Computed values

RuO4 adsorbed on a full inhibitor layer of 1-hexyne (bound by BuCCH → C6H9* + ½ H2; 6.3 per nm²) on clean Ru(0001) (1.57 nm² periodic slab, gas held at 10 Pa) was studied in transition-state theory on r²SCAN+rVV10 (remark: not checked against measurements; the adsorbed precursor is ionized, so this holds only at about one per cell; with estimated vibrations), where its log10 of the fractional coverage of physisorbed or chemisorbed intact molecules in equilibrium with the gas at 250 °C, not counting reactions equals -4.3. Within r²SCAN+rVV10, H2 adsorbed on wurtzite CoO(0001) with 5.7 bridging OH per nm² (a model of cobalt's native oxide), carrying the product of Ru(dmbd)(CO)3 → Ru(dmbd)(CO)2* + CO (1.40 nm² surface unit cell) is found to have a d_min(H_molecule–Co_surface) of 2.98 Å and a Bader charge of the adsorbate of -0.01 e. Within r²SCAN+rVV10, the reaction Mo(cht)(CO)3 → C10H7MoO3* + H* (by C-H scission, on the surface's metal atoms; Mo(cht)(CO)3 = tricarbonyl(cycloheptatriene)molybdenum) at a full inhibitor layer of trimethoxy(propyl)silane (bound by Si(nPr)(OMe)3 → SiC5H13O2* + CH3O*; 1.7 per nm²) on TiN (100), bare (1.78 nm² surface unit cell) (remark: not checked against measurements; an unconfirmed saddle) is found to have a saddle-point energy relative to the isolated reactants of 0.92 eV, an Ea from the adsorbed state of 2.00 eV and a TS energy on the inhibited surface relative to that on the uninhibited surface, each at its best site of 1.63 eV. Within r²SCAN+rVV10, the reaction MoOCl4 → MoOCl3* + Cl* on W(110)-(2×1)-O (0.5 ML, threefold hollow sites) (1.13 nm² surface unit cell) (remark: a structure isn't fully relaxed) is found to have a Mo–Cl separation at the saddle point for the bond that breaks of 2.83 Å and a lower limit of the transition-state imaginary frequency of 78 cm-1. The reaction O-H* + MoF6 → O-MoF5* + HF on aminated m-HfO2(001) (3.8 μ-NH2 and 3.8 μ-OH per nm²) (1.06 nm² surface unit cell) was studied in HSE06-D3(BJ)//r²SCAN+rVV10 (remark: r2SCAN+rVV10 missed its lab check on barriers; a lower path may exist; includes a surface proton's move; the slab has a lower form), where its Ea from the adsorbed state equals 0.84 eV. Within rev-vdW-DF2//r²SCAN+rVV10, the reaction [C4H7O2]* + HfCp(NMe2)3 → NMe2* + [C4H7O2]Hf(C5H5)(NMe2)2* (HfCp(NMe2)3 = (cyclopentadienyl)tris(dimethylamido)hafnium) at a full inhibitor layer of butanoic acid (bound by nPrCOOH → C4H7O2* + ½ H2; 6.1 per nm²) on clean Cu(111) (1.48 nm² surface unit cell) (remark: not checked against measurements; a surface atom is drawn up, over an unknown barrier; from a constrained structure, not a true saddle) is found to have a saddle-point energy relative to the isolated reactants of 5.49 eV and an Ea from the adsorbed state of 5.97 eV. The reaction O-H* + Mn(iPr-amd)2 → O-Mn(iPr-amd)* + HiPr-amd (Mn(iPr-amd)2 = bis(N,N'-diisopropylacetamidinato)manganese) at a full inhibitor layer of (dimethylamino)trimethylsilane (bound by SiMe3(NMe2) + H* → SiC3H9* + C2H7N; 2.8 per nm²), less one molecule per cell, on amorphous SiO2 with 4.1 OH/nm² (1.45 nm² surface unit cell) was studied in optB88-vdW//r²SCAN+rVV10 (remark: not checked against measurements; one patch of a glass that a learned potential made; the slab has a lower form), where its saddle-point energy relative to the isolated reactants equals -0.67 eV, its ΔE, separated reactants → adsorbed products equals -1.47 eV and its reaction energy from the separated reactants to the separated products equals -0.48 eV. Within r²SCAN+rVV10, tetrakis(dimethylamido)hafnium adsorbed on a full inhibitor layer of pyridine (bound by pyridine → pyridine*; 1.9 per nm²) on amorphous RuO2 film on Ru(0001) bearing 3.8 OH/nm² (model of the native oxide on Ru) (1.57 nm² surface unit cell) (remark: not checked against measurements; one patch of a glass that a learned potential made; the reference layer relaxed to a lower form) is found to have an adsorption energy for molecular (undissociated) adsorption, negative if favorable of -1.63 eV. Within transition-state theory on HSE06-D3(BJ)//r²SCAN+rVV10, the reaction O-H* + Hf(NMe2)4 → O-Hf(NMe2)3* + HNMe2 (Hf(NMe2)4 = tetrakis(dimethylamido)hafnium) at a full inhibitor layer of (dimethylamino)trimethylsilane (bound by SiMe3(NMe2) + H* → SiC3H9* + C2H7N; 2.5 per nm²), less one molecule per cell, on amorphous Si2N2O (1.7 NH2/nm², 3.4 OH/nm², 3.4 NH/nm²) (1.18 nm² periodic slab, gas held at 10 Pa) (remark: not checked against measurements; its edge-sharing tetrahedra may be unusually reactive; one patch of a glass that a learned potential made; the slab has a lower form; with estimated vibrations) is found to have a log10 of net reaction events per site per second at 150 °C, disregarding competing reactions of -3.9, a log10 of net reaction events per site per second at 250 °C, disregarding competing reactions of -4.5 and a log10 of net reaction events per site per second at 350 °C, disregarding competing reactions of -4.8. Within transition-state theory on r²SCAN+rVV10, the reaction Hf(NMe2)4 → C8H23HfN4* + H* (by C-H scission; Hf(NMe2)4 = tetrakis(dimethylamido)hafnium) at a full inhibitor layer of butanal (bound by butanal → C4H7O* + ½ H2; 5.4 per nm²), less one molecule per cell, on clean Pt(111) (1.67 nm² periodic slab, gas held at 10 Pa) (remark: not checked against measurements; a product has no bond to the surface, and might desorb; assumes that the H is carried off; the reference layer relaxed to a lower form; with estimated vibrations) is found to have a log10 of net reaction events per site per second at 150 °C, disregarding competing reactions of -6.8, a log10 of net reaction events per site per second at 250 °C, disregarding competing reactions of -6.6 and a log10 of net reaction events per site per second at 350 °C, disregarding competing reactions of -6.5. The reaction O-[C3H9Si]* + MoCl5 → O-MoCl4* + [C3H9Si]Cl at a full inhibitor layer of (dimethylamino)trimethylsilane (bound by SiMe3(NMe2) + H* → SiC3H9* + C2H7N; 3.4 per nm²) on (OH + H)/Si(100)-(2×1) (1 OH and 1 H per dimer, all OH on the same side of the row) (1.18 nm² periodic slab, gas held at 10 Pa) was studied in transition-state theory on HSE06-D3(BJ)//r²SCAN+rVV10 (remark: not checked against measurements; an electron may have moved between the precursor and the surface; from a constrained structure, not a true saddle; its electronic state is in doubt; with estimated vibrations), where its base-10 logarithm of the unimolecular rate constant from the adsorbed state in s⁻¹ at 400 °C equals -21.2. The reaction O-H* + HfCl4 → O-HfCl3* + HCl at a full inhibitor layer of butanethiol (bound by BuSH + OH* → C4H9S* + H2O; 5.5 per nm²), less one molecule per cell, on hydroxylated wurtzite ZnO(0001), with 5.6 bridging OH per nm² (1.44 nm² cell, gas at 10 Pa) was studied in transition-state theory on HSE06-D3(BJ)//r²SCAN+rVV10 (remark: not checked against measurements; from a constrained structure, not a true saddle; other bonds change too; the polar slab has an unscreened field; the top may be a constrained point on the way into the layer; with estimated vibrations), where its log10 of net reaction events per site per second at 150 °C, disregarding competing reactions equals 2.1, its log10 of net reaction events per site per second at 250 °C, disregarding competing reactions equals 1.5 and its log10 of net reaction events per site per second at 350 °C, disregarding competing reactions equals 1.2. Within transition-state theory on optB88-vdW//r²SCAN+rVV10, the reaction Ru(tmm)(CO)3 → Ru(tmm)(CO)2* + CO (Ru(tmm)(CO)3 = tricarbonyl(trimethylenemethane)ruthenium) at a full inhibitor layer of pinacolborane (bound by HBpin + H* → BC6H12O2* + H2; 1.7 per nm²), less one molecule per cell, on a-Si3N4 with 4.3 NH2/nm² and 4.3 NH/nm² (1.16 nm² periodic slab, gas held at 10 Pa) (remark: not checked against measurements; an unconfirmed saddle; its edge-sharing tetrahedra may be unusually reactive; one patch of a glass that a learned potential made; the slab has a lower form; with estimated vibrations) is found to have a kB T² d ln k/dT for the reaction from the adsorbed state at 250 °C of 1.55 eV, a base-10 logarithm of the unimolecular rate constant from the adsorbed state in s⁻¹ at 250 °C of -1.3, a log10(k_rev/s⁻¹) at 250 °C of 4.3 and a log10 of the reactive sticking coefficient at 250 °C of -10.6. The reaction O-H* + MoF6 → O-MoF5* + HF on GaN(0001) with 0.75 ML OH + 0.25 ML H2O on the surface Ga atoms (1.05 nm² surface unit cell) was studied in r²SCAN+rVV10 (remark: not checked against measurements; the polar slab has an unscreened field; the slab has a lower form), where its ΔE, separated reactants → adsorbed products equals -1.32 eV, its reaction energy from the separated reactants to the separated products equals -0.41 eV, its net reaction energy with reactants and products at infinite separation and the surface annealed equals -0.82 eV and its gaseous product desorption energy equals 0.91 eV. The reaction Ru(tmm)(CO)3 → Ru(tmm)(CO)2* + CO (Ru(tmm)(CO)3 = tricarbonyl(trimethylenemethane)ruthenium) at a full inhibitor layer of ethanol (bound by EtOH + OH* → C2H5O* + H2O; 3.4 per nm²), less one molecule per cell, on amorphous MoO3 slab with a surface OH density of 4.1 per nm², modeling the native oxide on molybdenum (1.46 nm² surface unit cell) was studied in rev-vdW-DF2//r²SCAN+rVV10 (remark: not checked against measurements; one patch of a glass that a learned potential made), where its ΔE, separated reactants → adsorbed products equals 0.65 eV and its reaction energy from the separated reactants to the separated products equals 0.76 eV. The reaction RuO4 → RuO3* + O* (with further changes of bonds) on bare CoSi2(111), ending in a Si-Co-Si trilayer (1.10 nm² cell, gas at 10 Pa) was studied in transition-state theory on rev-vdW-DF2//r²SCAN+rVV10 (remark: this method missed its lab check on sticking probabilities; a higher saddle may lie on the way; a structure isn't fully relaxed; other bonds change too), where its log10 of net reaction events per site per second at 150 °C, disregarding competing reactions equals 4.3, its log10 of net reaction events per site per second at 250 °C, disregarding competing reactions equals 4.3, its log10 of net reaction events per site per second at 350 °C, disregarding competing reactions equals 4.2 and its log10 of net reaction events per site per second at 450 °C, disregarding competing reactions equals 4.2. The reaction Mo(CO)6 → Mo(CO)6* (between the inhibitors) at a full inhibitor layer of iodoethane (bound by EtI → C2H5* + I*; 2.6 per nm²) on bare Mo(110) (1.54 nm² cell, gas at 10 Pa) was studied in transition-state theory on optB88-vdW//r²SCAN+rVV10 (remark: not checked against measurements; from a constrained structure, not a true saddle; the inhibitors move aside, over an unknown barrier; the top is only an upper limit; the top may be a constrained point on the way into the layer; with estimated vibrations), where its log10 of net reaction events per site per second at 150 °C, disregarding competing reactions equals 0.5, its log10 of net reaction events per site per second at 250 °C, disregarding competing reactions equals -0.2 and its log10 of net reaction events per site per second at 350 °C, disregarding competing reactions equals -0.6. Within transition-state theory on rev-vdW-DF2//r²SCAN+rVV10, the reaction MoCl5 → MoCl4* + Cl* at a full inhibitor layer of 3-hexyne (bound by hexyne + H* → C6H11*; 2.7 per nm²), less one molecule per cell, on amorphous WO3, OH coverage 4.1 nm⁻² (native WOx model) (1.46 nm² periodic slab, gas held at 10 Pa) (remark: not checked against measurements; one patch of a glass that a learned potential made; with estimated vibrations) is found to have a base-10 logarithm of the unimolecular rate constant from the adsorbed state in s⁻¹ at 400 °C of 6.8. Within transition-state theory on r²SCAN+rVV10, the reaction Mo(NMe2)3* + H2 → MoH(NMe2)2* + HNMe2 on amorphous TiO2 surface with 4.1 OH groups per nm² after tetrakis(dimethylamido)molybdenum reacts with O-H* to form O-Mo(NMe2)3* and release dimethylamine (1.46 nm² periodic slab, gas held at 10 Pa) (remark: not checked against measurements; its electronic state is in doubt; one patch of a glass that a learned potential made; the precursor's own reaction is doubtful) is found to have an Arrhenius-form activation energy for release of the gaseous product from the surface at 250 °C of 1.52 eV, a base-10 logarithm of the Arrhenius A factor for release of the gaseous product from the surface, in s⁻¹, at 250 °C of 17.4 and a log10 k in s⁻¹ for the product desorption step at 250 °C of 2.7.